Simulation summary

2H-SiC (P6$_3$mc), +1.5% biaxial strain in the (11-20) plane; PBEsol; lowest optical phonon frequency at Γ (imaginary shown as negative): 251.7 cm^-1; average κ$_L$ at room temperature: 387.6 W m⁻¹ K⁻¹; lattice thermal conductivity κ$_⊥$ (normal to c) at room temperature: 409.1 W m⁻¹ K⁻¹; lattice thermal conductivity parallel to c (300 K): 344.6 W m⁻¹ K⁻¹; direction-averaged lattice contribution to the thermal conductivity at room temperature with every element isotopically pure: 433.9 W m⁻¹ K⁻¹ [expt.: SiC (6H, P63mc): thermal conductivity = 4.9 W/(cm K) (single crystal, in the basal plane, 300 K, n-type, N impurity 1e17 per cm3, longitudinal heat flow); unstrained SiC (4H, P63mc): thermal conductivity = 345 W/(m K) (single crystal, along c, 300 K, semi-insulating); unstrained SiC (phase not stated): thermal conductivity = 4.9 W/(cm K), or 490 W/(m K) (approximate)]
Sc2C (P-3m1), -0.5% biaxial strain in the (0001) plane; PBEsol; lowest optical phonon frequency at Γ (imaginary shown as negative): 212.4 cm^-1
PbO (P6$_3$mc); r2SCAN+rVV10; lowest optical phonon frequency at Γ (imaginary shown as negative): 20.29 cm^-1
hcp Al (P6$_3$/mmc), +1.6% uniaxial strain along [0001]; SevenNet-0 (machine-learned potential); lowest optical phonon frequency at Γ (imaginary shown as negative): 119.5 cm^-1
In2Ga2AsSb3 (P-4m2), on the lattice of In2Al2AsSb3; PBEsol; lowest optical phonon frequency at Γ (imaginary shown as negative): 40.80 cm^-1
Li$_3$NbO$_4$ (I4/mmm), at 4.5 GPa; r2SCAN; lowest optical phonon frequency at Γ (imaginary shown as negative): -71.72 cm^-1; direction-averaged optical dielectric constant: 4.560; directionally averaged long-wavelength refractive index: 2.135
Ta$_5$Rh (P4/mmm), -1% biaxial strain in the (001) plane; PBEsol; lowest optical phonon frequency at Γ (imaginary shown as negative): 75.58 cm^-1
NaHClBr (Cm); PET-OMAD-S (machine-learned potential); lowest optical phonon frequency at Γ (imaginary shown as negative): 70.80 cm^-1
Zr$_2$NbIr$_2$ (Immm); PBEsol; lowest optical phonon frequency at Γ (imaginary shown as negative): 56.11 cm^-1
MgBeSn$_2$As$_4$ (I$\bar{4}$); PBEsol; lowest optical phonon frequency at Γ (imaginary shown as negative): 64.61 cm^-1
CsRbLi$_3$Br$_5$ (Cm); WC; lowest optical phonon frequency at Γ (imaginary shown as negative): 40.65 cm^-1
hexagonal WC (P$\bar{6}$m2), +2.4% uniaxial strain along [0001]; optPBE-vdW; lowest optical phonon frequency at Γ (imaginary shown as negative): 505.5 cm^-1